Task: estimate the r2SCAN+rVV10, against HSE06's band edges result for a tellurium-for-iodine substitution (TeI) in Sn2CsI5 in I4/mcm.
Answer: dopant acceptor ionisation energy (Ea − Ev) 0.87 eV and deepest defect level measured from the nearest band edge 0.87 eV